Calculated properties

Within HSE06 + Boltzmann transport with a constant mean free path, Zr2InN MAX phase (r2SCAN structure) (remark: the same calculation in r2SCAN missed its lab check) is found to have an ordinary weak-field Hall coefficient at 295 K (negative if electron-like) (field along a) of -2.95 ×10⁻¹⁰ m³/C, an ordinary weak-field Hall coefficient at 295 K (negative if electron-like) (field along c) of -5.47 ×10⁻¹⁰ m³/C and an ordinary weak-field Hall coefficient at 295 K (negative if electron-like) (averaged over directions) of -3.79 ×10⁻¹⁰ m³/C.
Nb4NiSi (P4/mcc) (r2SCAN structure) was studied in LAK + Boltzmann transport with a constant mean free path (remark: the same calculation in r2SCAN missed its lab check; so anisotropic that a polycrystal's value can lie far from the mean), where its ordinary weak-field Hall coefficient at 295 K (negative if electron-like) (field along a) equals 2.29 ×10⁻¹⁰ m³/C, its ordinary weak-field Hall coefficient at 295 K (negative if electron-like) (field along c) equals 5.10 ×10⁻¹⁰ m³/C and its ordinary weak-field Hall coefficient at 295 K (negative if electron-like) (averaged over directions) equals 3.23 ×10⁻¹⁰ m³/C.
Within r2SCAN + Boltzmann transport with a constant mean free path, LaAu (Pnma) (r2SCAN structure, axes b < c < a) (remark: this method missed its lab check; a component's sign depends on the scattering that is assumed; the bands' parts of the mean Hall coefficient nearly cancel, so unequal scattering could change even its sign) is found to have an ordinary weak-field Hall coefficient at 295 K (negative if electron-like) (field along a) of 2.72 ×10⁻¹⁰ m³/C, an ordinary weak-field Hall coefficient at 295 K (negative if electron-like) (field along b) of 0.595 ×10⁻¹⁰ m³/C, an ordinary weak-field Hall coefficient at 295 K (negative if electron-like) (field along c) of -4.53 ×10⁻¹⁰ m³/C and an ordinary weak-field Hall coefficient at 295 K (negative if electron-like) (averaged over directions) of -0.405 ×10⁻¹⁰ m³/C.
Within r2SCAN + SOC + Boltzmann transport with a constant mean free path, La3AlC (Pm-3m, No. 221) (r2SCAN structure) (remark: the same calculation in r2SCAN missed its lab check) is found to have an ordinary weak-field Hall coefficient at 295 K (negative if electron-like) of 6.53 ×10⁻¹⁰ m³/C.
Within r2SCAN + SOC + Boltzmann transport with a constant mean free path, Sr2PbGe2 (Cmmm) (r2SCAN structure, axes a < c < b) (remark: the same calculation in r2SCAN missed its lab check; a component's sign depends on the scattering that is assumed) is found to have an ordinary weak-field Hall coefficient at 295 K (negative if electron-like) (field along a) of 0.619 ×10⁻¹⁰ m³/C, an ordinary weak-field Hall coefficient at 295 K (negative if electron-like) (field along b) of -0.863 ×10⁻¹⁰ m³/C, an ordinary weak-field Hall coefficient at 295 K (negative if electron-like) (field along c) of 7.68 ×10⁻¹⁰ m³/C and an ordinary weak-field Hall coefficient at 295 K (negative if electron-like) (averaged over directions) of 2.48 ×10⁻¹⁰ m³/C.
CsCl-type NiBe (r2SCAN structure) was studied in PBEsol + Boltzmann transport with a constant relaxation time (remark: the same calculation in r2SCAN missed its lab check on Hall coefficients for a constant mean free path; the lattice has imaginary phonons at 295 K in one or more functionals; the mean Hall coefficient's sign depends on the scattering that is assumed), where its ordinary weak-field Hall coefficient at 295 K (negative if electron-like) equals 0.614 ×10⁻¹⁰ m³/C.
Within LAK + Boltzmann transport with a constant relaxation time, Ca5Ir (Pnma, No. 62) (r2SCAN structure, axes c < a < b) (remark: the same calculation in r2SCAN missed its lab check on Hall coefficients for a constant mean free path) is found to have an ordinary weak-field Hall coefficient at 295 K (negative if electron-like) (field along a) of -13.3 ×10⁻¹⁰ m³/C, an ordinary weak-field Hall coefficient at 295 K (negative if electron-like) (field along b) of -4.45 ×10⁻¹⁰ m³/C, an ordinary weak-field Hall coefficient at 295 K (negative if electron-like) (field along c) of -8.19 ×10⁻¹⁰ m³/C and an ordinary weak-field Hall coefficient at 295 K (negative if electron-like) (averaged over directions) of -8.64 ×10⁻¹⁰ m³/C.
Ca3Cu2Al7 (R-3m) (r2SCAN structure) was studied in LAK + Boltzmann transport with a constant relaxation time (remark: the same calculation in r2SCAN missed its lab check on Hall coefficients for a constant mean free path), where its ordinary weak-field Hall coefficient at 295 K (negative if electron-like) (field along a) equals 0.431 ×10⁻¹⁰ m³/C, its ordinary weak-field Hall coefficient at 295 K (negative if electron-like) (field along c) equals 2.56 ×10⁻¹⁰ m³/C and its ordinary weak-field Hall coefficient at 295 K (negative if electron-like) (averaged over directions) equals 1.14 ×10⁻¹⁰ m³/C.
Within PBEsol + Boltzmann transport with a constant mean free path, Hf5Ge3 (P63/mcm, No. 193) (r2SCAN structure) (remark: the same calculation in r2SCAN missed its lab check) is found to have an ordinary weak-field Hall coefficient at 295 K (negative if electron-like) (field along a) of -2.11 ×10⁻¹⁰ m³/C, an ordinary weak-field Hall coefficient at 295 K (negative if electron-like) (field along c) of 3.66 ×10⁻¹⁰ m³/C and an ordinary weak-field Hall coefficient at 295 K (negative if electron-like) (averaged over directions) of -0.190 ×10⁻¹⁰ m³/C.
Within HSE06 + Boltzmann transport with a constant relaxation time, BaMg2Ge2 (I4/mmm, No. 139) (r2SCAN structure) (remark: the same calculation in r2SCAN missed its lab check on Hall coefficients for a constant mean free path; the mean Hall coefficient's sign depends on the scattering that is assumed) is found to have an ordinary weak-field Hall coefficient at 295 K (negative if electron-like) (field along a) of 14.2 ×10⁻¹⁰ m³/C, an ordinary weak-field Hall coefficient at 295 K (negative if electron-like) (field along c) of 10.9 ×10⁻¹⁰ m³/C and an ordinary weak-field Hall coefficient at 295 K (negative if electron-like) (averaged over directions) of 13.1 ×10⁻¹⁰ m³/C.
PdCu4 (P42/m) (r2SCAN structure) was studied in LAK + Boltzmann transport with a constant relaxation time (remark: the same calculation in r2SCAN missed its lab check on Hall coefficients for a constant mean free path), where its ordinary weak-field Hall coefficient at 295 K (negative if electron-like) (field along a) equals -1.10 ×10⁻¹⁰ m³/C, its ordinary weak-field Hall coefficient at 295 K (negative if electron-like) (field along c) equals 0.261 ×10⁻¹⁰ m³/C and its ordinary weak-field Hall coefficient at 295 K (negative if electron-like) (averaged over directions) equals -0.644 ×10⁻¹⁰ m³/C.
CaZn2Ge2 (I4/mmm) (r2SCAN structure) was studied in PBEsol + Boltzmann transport with a constant relaxation time (remark: the same calculation in r2SCAN missed its lab check on Hall coefficients for a constant mean free path; a component's sign depends on the scattering that is assumed), where its ordinary weak-field Hall coefficient at 295 K (negative if electron-like) (field along a) equals 4.50 ×10⁻¹⁰ m³/C, its ordinary weak-field Hall coefficient at 295 K (negative if electron-like) (field along c) equals 0.299 ×10⁻¹⁰ m³/C and its ordinary weak-field Hall coefficient at 295 K (negative if electron-like) (averaged over directions) equals 3.10 ×10⁻¹⁰ m³/C.